Calculated properties

Task: estimate the r²SCAN+rVV10 with HSE06 band edges result for a body-centered tetragonal In(110) contact on cubic CaO(100) (remark: this method failed a lab check: a barrier's change between two metals on one substrate).
Answer: Schottky barrier height for electrons 2.04 eV and Schottky barrier height for holes 3.27 eV

Q: What does r²SCAN+rVV10 with HSE06 band edges give for a pyrochlore Bi$_{2}$Ru$_{2}$O$_{7}$(110) contact on SiC(110) (F-43m) (remark: this method failed a lab check: a barrier's change between two metals on one substrate)?
A: The Schottky barrier height for electrons is 0.937 eV and the Schottky barrier height for holes is 1.29 eV.

Task: estimate the r²SCAN+rVV10 with HSE06 band edges result for a fcc Cu(110) contact on antiperovskite Na$_{3}$OCl(110) (remark: this method failed a lab check: a barrier's change between two metals on one substrate).
Answer: Schottky barrier height for electrons 1.20 eV and Schottky barrier height for holes 2.47 eV

Q: What does r²SCAN+rVV10 with HSE06 band edges give for a L12 HfIr$_{3}$(111) contact on cubic Ar(111) (remark: this method failed a lab check: a barrier's change between two metals on one substrate)?
A: The Schottky barrier height for electrons is 3.89 eV and the Schottky barrier height for holes is 6.52 eV.

Task: estimate the r²SCAN+rVV10 with HSE06 band edges result for a bcc Nb(100) contact on tetragonal CuGaS$_{2}$(103), fit 3 (remark: this method failed a lab check: a barrier's change between two metals on one substrate).
Answer: Schottky barrier height for electrons 1.26 eV and Schottky barrier height for holes 0.923 eV

Q: What does r²SCAN+rVV10 with HSE06 band edges give for a bcc Nb(110) contact on SiO$_{2}$(110) (I-42d), fit 4 (remark: this method failed a lab check: a barrier's change between two metals on one substrate)?
A: The Schottky barrier height for electrons is 2.86 eV and the Schottky barrier height for holes is 4.96 eV.

Task: estimate the r²SCAN+rVV10 with HSE06 band edges result for a tetragonal Hf$_{3}$Ge$_{2}$(100) contact on orthorhombic InGaN$_{2}$(110) [wurtzite (10-10)] (remark: this method failed a lab check: a barrier's change between two metals on one substrate).
Answer: Schottky barrier height for electrons -0.348 eV and Schottky barrier height for holes 1.94 eV

Q: What does r²SCAN+rVV10 with HSE06 band edges give for a fcc Pt(110) contact on orthorhombic KNbO$_{3}$(010) (remark: this method failed a lab check: a barrier's change between two metals on one substrate)?
A: The Schottky barrier height for electrons is 0.179 eV and the Schottky barrier height for holes is 3.11 eV.

Q: What does r²SCAN+rVV10 with HSE06 band edges give for an orthorhombic FeAl$_{6}$(001) contact on hexagonal WSe$_{2}$(0001) (remark: this method failed a lab check: a barrier's change between two metals on one substrate)?
A: The Schottky barrier height for electrons is 0.532 eV and the Schottky barrier height for holes is 0.884 eV.

Task: estimate the r²SCAN+rVV10 with HSE06 band edges result for Re(0001) on Sr-ended SrSnO3(010) (orthorhombic perovskite structure).
Answer: Schottky barrier height for electrons 0.0365 eV

Q: What does r²SCAN+rVV10 with HSE06 band edges give for the LaAlO$_{3}$(10−10)/Ag(001) interface?
A: The Schottky barrier height for electrons is 1.64 eV.

Q: What does r²SCAN+rVV10 with HSE06 band edges give for a hexagonal AuSn(0001) contact on antifluorite K$_{2}$Te(111) (remark: this method failed a lab check: a barrier's change between two metals on one substrate)?
A: The Schottky barrier height for electrons is 0.993 eV and the Schottky barrier height for holes is 1.79 eV.

Task: estimate the r²SCAN+rVV10 with HSE06 band edges result for a fcc Au(100) contact on rock-salt NaI(100) (remark: this method failed a lab check: a barrier's change between two metals on one substrate).
Answer: Schottky barrier height for electrons 2.49 eV and Schottky barrier height for holes 1.98 eV

Q: What does r²SCAN+rVV10 with HSE06 band edges give for a hexagonal WN(0001) contact on trigonal Ag$_{2}$BaS$_{2}$(0001) (remark: this method failed a lab check: a barrier's change between two metals on one substrate)?
A: The Schottky barrier height for electrons is 0.625 eV and the Schottky barrier height for holes is 1.36 eV.

Q: What does r²SCAN+rVV10 with HSE06 band edges give for a C15 ZrW$_{2}$(110) contact on monoclinic Al$_{2}$O$_{3}$(100) (remark: this method failed a lab check: a barrier's change between two metals on one substrate)?
A: The Schottky barrier height for electrons is 1.27 eV and the Schottky barrier height for holes is 5.37 eV.

Q: What does r²SCAN with HSE06 band edges give for TaN on ZnTe(110) (remark: this method failed a lab check: a barrier's change between two contacts on one III–V crystal; this method failed a lab check: a barrier's change between two nitrides or other such compounds on Si or Ge)?
A: The Schottky barrier height for electrons is 0.922 eV and the Schottky barrier height for holes is 1.04 eV.

Task: estimate the r²SCAN+rVV10 with HSE06 band edges result for a hexagonal LaGa$_{2}$(10-11) contact on cubic SrZrO$_{3}$(110) (remark: this method failed a lab check: a barrier's change between two metals on one substrate).
Answer: Schottky barrier height for electrons 0.790 eV and Schottky barrier height for holes 4.06 eV

Task: estimate the r²SCAN+rVV10 with HSE06 band edges result for the Sb$_{2}$O$_{3}$(100)/Au(001) interface.
Answer: Schottky barrier height for electrons 1.53 eV

Q: What does r²SCAN+rVV10 with HSE06 band edges give for a L12 VIr$_{3}$(111) contact on hexagonal BaAgSb(0001) (remark: this method failed a lab check: a barrier's change between two metals on one substrate)?
A: The Schottky barrier height for electrons is 0.852 eV and the Schottky barrier height for holes is -0.497 eV.

Q: What does r²SCAN+rVV10 with HSE06 band edges give for a cubic DyH$_{2}$(111) contact on antifluorite K$_{2}$Te(111) (remark: this method failed a lab check: a barrier's change between two metals on one substrate; 4f levels left out)?
A: The Schottky barrier height for electrons is 0.228 eV and the Schottky barrier height for holes is 2.55 eV.

Task: estimate the r²SCAN+rVV10 with HSE06 band edges result for a fluorite-type PrH$_{2}$(110) contact on orthorhombic InGaN$_{2}$(100) [wurtzite (11-20)] (remark: this method failed a lab check: a barrier's change between two metals on one substrate; 4f levels left out).
Answer: Schottky barrier height for electrons -0.148 eV and Schottky barrier height for holes 1.74 eV

Task: estimate the r²SCAN with HSE06 band edges result for a K contact to Si(110).
Answer: Schottky barrier height for electrons 0.689 eV and Schottky barrier height for holes 0.430 eV
Measurements on K on Si find a Schottky barrier for electrons of 0.73 eV ((111) face, 80 K, n-type Si, polycrystalline metal, UHV cleaved, C-V).

Q: What does r²SCAN+rVV10 with HSE06 band edges give for a fcc Al(110) contact on cubic OsSi(110) (remark: this method failed a lab check: a barrier's change between two metals on one substrate)?
A: The Schottky barrier height for electrons is 0.612 eV and the Schottky barrier height for holes is 0.182 eV.

Q: What does r²SCAN+rVV10 with HSE06 band edges give for a perovskite Ti$_{3}$AlC(100) contact on cubic BaZrO$_{3}$(100) (remark: this method failed a lab check: a barrier's change between two metals on one substrate)?
A: The Schottky barrier height for electrons is 1.08 eV and the Schottky barrier height for holes is 3.60 eV.